First-principles data

| compound | case | theory | remark | length of the newly formed C-Hf bond in the product [Å] |
|---|---|---|---|---|
| F-terminated m-HfO2(-111) (18.3 F nm⁻²) | ligand transfer F* + AlCl(CH3)2 → CH3* + AlFCl(CH3), which hands CH3 to a top Hf atom (originally bonded to 5 F and 3 O), surface unit cell of 1.31 nm² | r2SCAN+rVV10 | other bonds change too; the starting site has a lower form; the surface is metastable, as it has a lower form | 2.19 |